Relaxed structures from a DFT study of a Mo vacancy near the interface of amorphous SiO2 on monolayer MoS2

They can include metastable forms and reference structures, such as a clean host or a free molecule. Learned potentials proposed many of the starting structures, and made any amorphous part.

A periodic cell (H16Mo31O172S64Si82, charge -1, net moment 1 μB), relaxed in HSE06+D3(BJ):
365
Lattice="12.6898 10.9897 0 -12.6898 10.9897 0 0 0 22.2049" pbc="T T T"
S -5.759 5.615 1.544
S -7.322 8.361 1.54
S -4.165 8.387 1.544
S 8.604 8.39 1.543
S -12.071 11.1 1.531
S -8.894 11.111 1.524
S -5.733 11.122 1.547
S -2.557 11.117 1.545
S 6.98 11.123 1.549
S -7.269 13.89 1.545
S -4.107 13.865 1.543
S -0.941 13.853 1.546
S -5.624 16.628 1.546
S -2.492 16.611 1.549
S 0.644 16.612 1.549
S 3.781 16.6 1.547
S -0.987 2.914 1.565
S -2.627 5.645 1.572
S 0.485 5.665 1.633
S 3.951 5.665 1.565
S 2.207 8.284 1.637
S -1.012 8.384 1.583
S 5.433 8.389 1.561
S 0.632 11.088 1.564
S 3.785 11.089 1.558
S 10.156 11.118 1.558
S 5.372 13.85 1.55
S 2.211 13.853 1.551
S 8.542 13.864 1.551
S -0.948 19.351 1.554
S 2.22 19.364 1.591
S 2.21 3.257 2.074
Mo 0.535 1.875 3.095
Mo -4.194 4.706 3.093
Mo -1.067 4.764 3.119
Mo 0.528 7.444 3.147
Mo 3.889 7.42 3.11
Mo -5.742 7.453 3.076
Mo -2.618 7.477 3.105
Mo 7.044 7.47 3.079
Mo -10.476 10.229 3.095
Mo -7.322 10.191 3.081
Mo -4.158 10.205 3.081
Mo -0.986 10.216 3.099
Mo 2.213 10.172 3.11
Mo 5.402 10.22 3.091
Mo 8.569 10.203 3.086
Mo 11.741 10.183 3.098
Mo -8.791 12.885 3.084
Mo -2.538 12.947 3.083
Mo 0.635 12.931 3.089
Mo 3.791 12.932 3.086
Mo 6.965 12.948 3.089
Mo -5.697 12.958 3.083
Mo 10.125 12.957 3.093
Mo -7.207 15.732 3.087
Mo -4.065 15.696 3.084
Mo -0.93 15.692 3.084
Mo 2.213 15.686 3.093
Mo 5.355 15.686 3.085
Mo -2.518 18.443 3.09
Mo 0.627 18.436 3.098
Mo 3.798 18.426 3.09
S 2.207 3.273 4.101
S -0.986 2.906 4.616
S -5.766 5.624 4.625
S -2.665 5.648 4.643
S 3.956 5.662 4.631
S 2.216 8.305 4.635
S -7.311 8.355 4.604
S -4.19 8.388 4.632
S -1.041 8.413 4.649
S 5.46 8.386 4.607
S 8.594 8.379 4.627
S -8.887 11.119 4.644
S -5.734 11.122 4.616
S -2.581 11.121 4.612
S 0.626 11.103 4.637
S 3.796 11.109 4.629
S 6.983 11.125 4.628
S 10.139 11.111 4.612
S 2.214 13.848 4.627
S -7.267 13.886 4.628
S -4.106 13.864 4.625
S -0.943 13.863 4.603
S 5.37 13.853 4.625
S 8.536 13.862 4.634
S -5.619 16.631 4.624
S -2.503 16.608 4.625
S 0.636 16.605 4.637
S 3.788 16.599 4.633
S -0.949 19.348 4.639
S 2.217 19.365 4.623
S 0.403 5.701 4.731
S -12.064 11.1 4.662
H -7.803 8.95 6.683
H 4.835 8.902 6.707
H -0.987 6.468 6.938
O -1.314 1.254 7.127
O -1.589 12.378 7.116
H -0.906 17.639 7.129
H 10.568 11.741 7.231
O -8.076 9.589 7.349
O 4.563 9.557 7.358
H -1.822 11.511 7.451
O -1.707 3.894 7.671
O -1.587 6.559 7.691
H -2.442 8.273 7.667
O -2.972 9.081 7.74
O 9.645 9.086 7.699
O -1.704 14.955 7.687
H -2.484 19.285 7.676
O -1.617 17.63 7.774
O 0.693 2.728 7.912
O 0.633 13.706 7.909
Si -0.93 2.526 8.026
O -5.478 9.82 7.99
O 7.163 9.826 7.982
Si -0.997 13.549 8.039
Si -7.012 10.082 8.443
Si 5.628 10.082 8.435
Si -1.819 5.225 8.593
Si -1.831 16.262 8.635
Si -4.253 9.045 8.717
Si 8.396 9.066 8.711
O -7.338 11.635 8.748
O 5.296 11.639 8.709
O -9.548 13.105 8.88
O 3.103 13.122 8.859
O -4.662 7.538 9.127
Si 1.586 2.312 9.208
O -3.306 5.305 9.217
O 8.002 7.567 9.167
Si 1.549 13.31 9.194
O -3.32 16.328 9.245
O -6.021 5.358 9.483
Si -8.088 12.81 9.533
Si 4.561 12.813 9.509
O -7.154 14.113 9.469
O 5.506 14.108 9.451
O -6.033 16.373 9.511
O -1.259 2.212 9.603
O -1.285 13.219 9.62
O -0.673 5.109 9.73
O 0.956 0.894 9.752
Si -4.612 6.082 9.784
O -7.163 9.259 9.823
O 5.501 9.291 9.836
O 0.928 11.894 9.754
O -0.675 16.133 9.758
Si -4.628 17.1 9.816
O -3.936 9.815 10.101
O 8.739 9.864 10.071
O 4.091 5.132 10.268
O 1.314 14.443 10.348
Si -7.123 15.488 10.3
Si 5.567 15.483 10.282
O 4.101 16.139 10.259
Si -0.519 1.035 10.434
O 1.335 3.445 10.358
O 1.673 6.033 10.424
O -1.49 10.741 10.419
O 11.21 10.727 10.423
Si -0.538 12.045 10.45
O 1.682 17.027 10.437
Si 0.599 4.853 10.678
O 3.69 7.637 10.725
Si 0.6 15.855 10.695
O 3.695 18.635 10.745
Si 3.15 6.176 11.043
Si -8.132 8.94 11.048
Si -2.993 10.685 11.036
Si 9.7 10.695 11.022
Si 4.532 8.94 11.051
O -3.578 12.204 11.133
O 9.137 12.223 11.127
O -8.258 12.535 11.119
O 4.395 12.524 11.094
Si 3.161 17.169 11.052
O -9.187 10.138 11.29
O 3.464 10.126 11.303
O -4.538 6.034 11.403
O -4.544 17.038 11.434
O -6.806 15.339 11.891
O 5.886 15.333 11.872
O -0.221 1.437 11.977
O -2.104 5.966 11.989
O -0.238 12.44 11.992
O -2.104 16.949 12.007
Si -8.918 11.485 12.142
Si 3.747 11.483 12.134
O -3.499 3.644 12.207
O -3.506 14.629 12.193
O 0.2 4.978 12.262
O 0.205 15.971 12.28
Si -3.508 5.267 12.366
O -7.186 8.761 12.355
O 5.475 8.756 12.36
O -5.677 13.131 12.441
Si -4.058 13.119 12.379
O 7.018 13.129 12.422
Si 8.639 13.121 12.376
Si -3.51 16.25 12.379
O -2.971 10.067 12.539
O 0.761 10.055 12.515
O 9.696 10.062 12.519
O 0.78 21.036 12.513
O 3.123 5.932 12.653
O -0.146 7.595 12.743
O -10.304 12.107 12.675
O 2.369 12.113 12.681
O 3.133 16.913 12.661
O -0.148 18.583 12.756
Si -0.778 6.117 12.889
Si -11.831 11.631 12.874
Si 0.842 11.637 12.883
Si -0.779 17.105 12.906
Si -6.601 14.286 13.087
Si 6.094 14.283 13.071
O -7.902 11.065 13.334
O 4.776 11.073 13.318
Si 0.71 8.75 13.46
Si -6.887 9.818 13.547
Si 5.781 9.821 13.544
O 7.299 10.332 13.546
Si 0.716 19.737 13.465
O -5.372 10.337 13.553
O 2.217 8.189 13.697
O -3.586 12.307 13.718
O 9.094 12.297 13.714
O -7.991 13.763 13.737
O 4.703 13.765 13.724
O 2.221 19.17 13.703
Si -3.815 10.689 13.786
Si 8.858 10.68 13.771
O -3.781 5.59 13.914
O -3.775 16.549 13.932
Si 2.786 6.706 14.029
Si 2.793 17.689 14.036
O 6.91 14.901 14.336
O 0.443 0.859 14.408
O -1.248 5.977 14.436
O 0.425 11.848 14.418
O -5.788 14.902 14.354
O -1.246 16.964 14.454
O 1.622 5.971 14.907
O 4.152 6.812 14.901
O -7.15 9.081 14.945
O 5.512 9.096 14.948
O 0.08 9.259 14.877
O 1.632 16.956 14.92
O 4.16 17.798 14.906
O 0.085 20.254 14.877
Si -2.745 6.039 15.063
O 9.375 10.057 15.149
Si -2.746 17.014 15.079
O -3.302 10.075 15.169
Si -8.58 13.83 15.248
Si 4.117 13.828 15.237
O 2.857 14.799 15.247
O 2.857 3.82 15.252
O -3.316 7.475 15.519
O -3.329 18.447 15.528
Si 0.309 10.712 15.562
Si 0.303 21.711 15.557
Si -7.859 7.943 15.835
Si 4.821 7.944 15.835
O -9.058 12.383 15.765
O 3.649 12.38 15.762
Si 6.813 14.667 15.935
Si 1.829 4.794 16.003
Si -5.883 14.661 15.952
Si 1.839 15.775 16.012
O 5.243 14.423 16.244
O -2.724 5.014 16.307
Si -3.422 8.898 16.263
Si 9.259 8.89 16.253
O -7.453 14.415 16.261
O -2.723 15.99 16.324
O -11.013 10.703 16.395
O 1.699 10.692 16.371
O -5.052 13.335 16.403
O 7.644 13.344 16.392
O 0.541 3.908 16.474
O -0.864 11.173 16.522
O 11.801 11.192 16.492
O 0.548 14.896 16.485
O 3.671 8.639 16.73
O -9.011 8.658 16.714
O -5.271 4.91 16.797
O -5.273 15.89 16.817
O -6.743 7.376 16.879
O 5.948 7.376 16.867
Si 2.721 11.797 16.945
Si -9.982 11.806 16.955
O -4.824 9.121 17.068
O 7.864 9.12 17.067
O -2.166 19.916 17.235
O -2.167 8.923 17.256
O 2.453 5.425 17.361
O 2.473 16.395 17.37
Si -3.796 4.907 17.513
Si -3.796 15.883 17.53
O -3.037 12.092 17.553
O 9.641 12.093 17.565
O 1.909 2.009 17.685
O 1.912 12.983 17.676
Si 11.193 11.802 17.847
Si -4.28 13.069 17.814
Si 8.407 13.084 17.81
Si 0.643 3.016 17.85
Si -6.002 8.387 17.929
Si 6.687 8.381 17.926
Si -1.491 11.798 17.861
Si 0.653 13.994 17.855
O -9.045 11.029 18.008
O 3.654 11.022 18.003
Si -8.826 9.43 18.127
Si 3.861 9.421 18.137
O -0.685 2.173 18.195
O -0.679 13.159 18.206
O -3.681 3.516 18.319
O -3.684 14.49 18.333
O -3.497 6.129 18.492
O -7.234 9.296 18.518
O 5.455 9.283 18.523
O -3.489 17.101 18.511
O -0.009 8.509 18.709
Si -1.526 9.075 18.731
O -0.009 19.484 18.678
Si -1.523 20.062 18.707
H -5.848 11.758 18.771
H 6.839 11.781 18.778
O -5.285 12.512 18.945
O 7.392 12.545 18.941
O 1.009 4.039 19.046
Si 2.118 5.237 18.952
O -1.427 10.677 19.036
O 11.278 10.673 19.013
Si 2.128 16.216 18.96
O -9.959 8.835 19.106
O 2.726 8.845 19.122
O 1.029 15.011 19.055
O -5.261 7.802 19.234
O 7.434 7.792 19.226
H 3.979 4.133 19.536
O 1.514 6.579 19.571
Si 1.313 8.177 19.608
O 1.515 17.564 19.56
Si 1.312 19.163 19.579
Si -3.796 7.217 19.651
O -2.571 8.289 19.7
H 3.924 15.071 19.659
Si -3.789 18.206 19.653
O -2.565 19.281 19.681
O 3.462 4.9 19.778
O 3.463 15.895 19.808
O 0.922 19.732 21.026
O -3.879 6.567 21.112
O 0.933 8.736 21.06
O -3.86 17.579 21.123
H -4.699 6.185 21.431
H -4.676 17.211 21.47
H 1.514 8.568 21.813
H 1.532 19.628 21.766

A periodic cell (H16Mo31O172S64Si82, charge -2), relaxed in HSE06+D3(BJ):
365
Lattice="12.6898 10.9897 0 -12.6898 10.9897 0 0 0 22.2049" pbc="T T T"
S -1.029 2.923 1.549
S -5.784 5.631 1.524
S 3.947 5.675 1.475
S -7.353 8.379 1.521
S -4.193 8.391 1.53
S 5.433 8.405 1.503
S 8.596 8.407 1.51
S -12.089 11.149 1.525
S -8.921 11.145 1.513
S -5.756 11.121 1.524
S -2.583 11.121 1.528
S 0.603 11.084 1.534
S 3.758 11.091 1.519
S 6.966 11.136 1.518
S 10.138 11.129 1.54
S -7.277 13.879 1.493
S -4.122 13.874 1.509
S -0.958 13.862 1.515
S 2.187 13.861 1.521
S 5.347 13.861 1.522
S 8.514 13.881 1.533
S -5.636 16.632 1.498
S -2.501 16.627 1.518
S 0.627 16.628 1.523
S 3.756 16.618 1.524
S -0.959 19.371 1.527
S -2.637 5.64 1.57
S 2.171 8.258 1.604
S -1.058 8.39 1.561
S 2.198 19.396 1.576
S 0.474 5.664 1.652
S 2.185 3.307 2.077
Mo 3.902 7.411 3.04
Mo 7.027 7.479 3.032
Mo 5.382 10.223 3.047
Mo -5.714 12.965 3.05
Mo -7.211 15.7 3.025
Mo -4.08 15.712 3.045
Mo 0.49 1.938 3.089
Mo -4.225 4.721 3.078
Mo -1.108 4.722 3.134
Mo 0.463 7.428 3.119
Mo -5.776 7.466 3.059
Mo -2.648 7.484 3.094
Mo -7.351 10.209 3.062
Mo -4.187 10.212 3.064
Mo -1.01 10.221 3.081
Mo 2.187 10.163 3.068
Mo 8.547 10.211 3.063
Mo 11.732 10.197 3.074
Mo -10.5 10.259 3.083
Mo -8.799 12.94 3.06
Mo 0.614 12.932 3.057
Mo 3.766 12.934 3.051
Mo -2.557 12.961 3.05
Mo 6.937 12.956 3.062
Mo 10.094 12.966 3.075
Mo -0.946 15.704 3.054
Mo 2.19 15.696 3.066
Mo 5.327 15.697 3.06
Mo 3.769 18.444 3.07
Mo -2.531 18.458 3.06
Mo 0.608 18.453 3.074
S 2.185 3.296 4.102
S 3.917 5.663 4.535
S -1.037 2.888 4.637
S -5.801 5.636 4.606
S -2.698 5.651 4.639
S 2.208 8.273 4.575
S -7.344 8.376 4.586
S -4.224 8.396 4.615
S -1.073 8.421 4.638
S 5.441 8.387 4.558
S 8.569 8.38 4.592
S -12.089 11.135 4.64
S -5.76 11.137 4.592
S -2.606 11.138 4.588
S 0.616 11.099 4.604
S 3.769 11.101 4.585
S 6.952 11.128 4.596
S 10.124 11.115 4.585
S -8.906 11.16 4.621
S -7.268 13.902 4.599
S -4.125 13.881 4.588
S -0.959 13.873 4.57
S 2.192 13.85 4.594
S 5.339 13.857 4.594
S 8.498 13.871 4.612
S -5.651 16.634 4.572
S -2.523 16.62 4.593
S 0.615 16.616 4.61
S 3.761 16.61 4.608
S -0.966 19.362 4.616
S 2.192 19.388 4.603
S 0.38 5.711 4.723
H 10.838 12.043 6.485
H -7.846 8.945 6.649
H 4.833 8.956 6.639
H -1.018 6.465 6.906
H -2.183 11.994 6.871
O -1.303 12.259 7.139
H -0.949 17.537 7.083
O 4.562 9.569 7.331
O -8.142 9.476 7.397
O 11.008 12.206 7.416
H -2.512 8.191 7.636
O -1.752 3.913 7.707
O -1.598 6.573 7.676
O 9.611 8.937 7.663
O -3.081 8.976 7.668
O -1.722 14.895 7.705
H -2.515 19.14 7.674
O -1.608 17.559 7.781
O 0.596 2.658 7.895
O -5.538 9.803 7.979
O 7.158 9.769 7.984
Si -0.937 13.524 8.043
O 0.685 13.732 7.951
Si -1.038 2.516 8.077
Si 5.627 10.04 8.431
Si -7.07 10.057 8.437
Si -1.838 5.258 8.599
Si -4.308 9.022 8.695
Si 8.395 9.004 8.7
O -7.408 11.62 8.684
Si -1.838 16.205 8.653
O 5.316 11.594 8.76
O -9.607 13.095 8.839
O 3.133 13.1 8.905
Si 1.527 2.294 9.18
O -3.318 5.363 9.24
O 7.969 7.525 9.211
O -4.755 7.55 9.194
Si 1.579 13.294 9.235
O -3.325 16.291 9.27
O -6.036 5.336 9.52
Si -8.154 12.779 9.495
Si 4.589 12.776 9.55
O -7.211 14.077 9.469
O 5.541 14.066 9.492
O -6.036 16.308 9.528
O -1.265 13.196 9.62
O -1.259 2.259 9.686
O -0.686 5.156 9.733
O 0.931 0.887 9.782
Si -4.642 6.089 9.822
O 5.465 9.212 9.808
O 0.949 11.872 9.765
O -0.681 16.077 9.777
Si -4.642 17.054 9.839
O -7.192 9.307 9.861
O -3.936 9.83 10.043
O 8.764 9.82 10.044
O 1.311 3.453 10.313
O 4.08 5.116 10.296
Si -7.147 15.444 10.311
Si 5.567 15.445 10.316
O 4.085 16.069 10.287
O -1.483 10.708 10.426
Si -0.53 12.008 10.439
O 1.332 14.414 10.401
O 1.674 16.999 10.447
Si -0.537 1.047 10.475
O 1.667 6.029 10.454
O 11.207 10.731 10.459
Si 0.581 4.851 10.669
Si 0.598 15.822 10.716
O 3.724 18.577 10.719
O 3.682 7.608 10.817
Si -2.996 10.664 11.009
Si 9.686 10.672 11.011
Si 3.137 6.142 11.091
Si -8.154 8.906 11.064
Si 4.539 8.915 11.065
O -3.576 12.185 11.128
O 9.096 12.19 11.127
O -8.322 12.465 11.076
O 4.417 12.503 11.138
Si 3.158 17.129 11.056
O -9.247 10.063 11.339
O 3.482 10.109 11.316
O -4.558 6.018 11.441
O -4.561 16.988 11.459
O -6.827 15.285 11.9
O 5.884 15.312 11.909
O -0.227 1.434 12.021
O -2.118 5.948 12.007
O -0.236 12.396 11.989
O -2.116 16.914 12.027
Si -8.951 11.437 12.138
O -3.509 3.619 12.207
Si 3.751 11.459 12.161
O -3.513 14.592 12.222
O 0.184 4.944 12.259
O 0.202 15.954 12.3
Si -3.517 5.24 12.385
O -7.21 8.716 12.371
O 5.515 8.763 12.355
O -5.686 13.086 12.446
Si -4.065 13.079 12.384
Si 8.634 13.095 12.382
Si -3.52 16.212 12.403
O -3 10.024 12.506
O 0.777 10.014 12.53
O 9.667 10.031 12.51
O 7.015 13.105 12.461
O 0.753 21.017 12.544
O 3.092 5.866 12.698
O -10.315 12.074 12.706
O 2.367 12.085 12.694
O 3.123 16.897 12.669
O -0.146 7.559 12.764
O -0.171 18.565 12.779
Si -0.784 6.082 12.897
Si -11.845 11.611 12.907
Si 0.841 11.6 12.886
Si -0.79 17.081 12.924
Si -6.611 14.238 13.097
Si 6.096 14.262 13.107
O -7.9 11.045 13.31
O 4.762 11.044 13.359
Si 0.714 8.711 13.478
Si -6.905 9.788 13.549
Si 0.696 19.716 13.49
Si 5.788 9.806 13.563
O -5.384 10.287 13.557
O 7.296 10.339 13.586
O 2.215 8.14 13.728
O -3.594 12.255 13.716
O 9.116 12.275 13.715
O 2.2 19.143 13.721
Si -3.824 10.637 13.77
Si 8.865 10.66 13.776
O -8.002 13.726 13.755
O 4.707 13.745 13.764
O -3.775 5.544 13.94
O -3.782 16.518 13.956
Si 2.783 17.666 14.048
Si 2.783 6.659 14.071
O 0.438 0.835 14.445
O -1.238 5.928 14.447
O 0.416 11.815 14.418
O -5.79 14.858 14.358
O 6.914 14.881 14.37
O -1.252 16.935 14.473
O 4.169 6.771 14.912
O 0.081 9.228 14.891
O 1.632 16.922 14.936
O 4.153 17.775 14.912
O 0.072 20.228 14.908
O 1.641 5.949 14.996
O -7.187 9.074 14.954
O 5.522 9.054 14.953
Si -2.733 5.993 15.083
O -3.292 10.02 15.145
O 9.389 10.027 15.149
Si -2.75 16.983 15.101
O 2.848 3.781 15.289
Si -8.586 13.794 15.27
Si 4.131 13.808 15.279
O 2.865 14.771 15.29
O -3.294 7.43 15.542
Si 0.321 10.683 15.568
O -3.33 18.418 15.55
Si 0.305 21.683 15.591
Si -7.869 7.92 15.845
Si 4.833 7.906 15.844
O -9.054 12.347 15.794
O 3.678 12.356 15.804
Si -5.889 14.633 15.958
Si 6.825 14.648 15.969
Si 1.844 15.754 16.04
Si 1.853 4.76 16.08
O -2.709 4.967 16.326
Si -3.422 8.865 16.262
Si 9.26 8.869 16.262
O -7.455 14.392 16.269
O 5.256 14.408 16.283
O -2.722 15.954 16.342
O -11.003 10.662 16.413
O 1.724 10.662 16.354
O -5.077 13.303 16.425
O 7.656 13.322 16.422
O -0.831 11.151 16.548
O 11.816 11.171 16.537
O 0.556 14.871 16.516
O 0.555 3.894 16.555
O -9.024 8.616 16.734
O 3.679 8.602 16.735
O -5.254 4.889 16.829
O -5.272 15.865 16.812
O 5.96 7.343 16.877
O -6.74 7.353 16.87
O -4.829 9.086 17.049
Si -9.977 11.766 16.984
Si 2.73 11.76 16.963
O 7.861 9.103 17.07
O -2.172 19.9 17.25
O -2.173 8.92 17.261
O 2.507 5.357 17.442
O 2.472 16.385 17.395
Si -3.776 4.879 17.54
O -3.007 12.082 17.535
Si -3.804 15.844 17.541
O 9.652 12.067 17.599
O 1.904 1.958 17.716
O 1.913 12.94 17.692
Si -4.276 13.011 17.813
Si 8.418 13.06 17.841
Si 0.659 2.98 17.917
Si -6 8.365 17.929
Si 6.693 8.353 17.934
Si -1.474 11.777 17.877
Si 11.202 11.775 17.892
Si 0.666 13.964 17.882
O -9.039 10.986 18.032
O 3.642 10.973 18.029
Si -8.829 9.384 18.149
Si 3.86 9.373 18.149
O -0.668 13.139 18.237
O -0.678 2.144 18.255
O -3.713 14.448 18.341
O -3.67 3.489 18.351
O -3.46 6.102 18.508
O -7.248 9.228 18.541
O 5.454 9.244 18.534
O -3.496 17.06 18.523
O -0.009 8.494 18.69
Si -1.529 9.058 18.734
O -0.013 19.446 18.673
Si -1.525 20.028 18.722
H 6.859 11.747 18.813
O -5.19 12.252 18.899
Si 2.13 5.204 19.027
O 11.277 10.635 19.048
H -6.12 12.453 18.994
O 7.399 12.521 18.969
Si 2.135 16.197 18.987
O 1.038 3.99 19.12
O -9.97 8.798 19.124
O 2.728 8.775 19.125
O -1.426 10.658 19.052
O 1.056 14.974 19.083
O -5.246 7.767 19.22
O 7.441 7.768 19.233
O 1.459 6.545 19.596
Si 1.293 8.15 19.611
O 1.5 17.533 19.587
Si 1.299 19.134 19.593
Si -3.786 7.194 19.659
O -2.561 8.267 19.707
H 3.926 15.059 19.72
Si -3.791 18.166 19.666
O -2.562 19.236 19.69
O 3.493 4.859 19.818
O 3.477 15.896 19.829
H 3.571 5.093 20.746
O 0.911 8.743 21.045
O 0.888 19.719 21.025
O -3.879 6.545 21.116
O -3.865 17.534 21.129
H -4.709 6.216 21.466
H -4.681 17.209 21.516
H 1.463 8.573 21.822
H 1.489 19.64 21.777
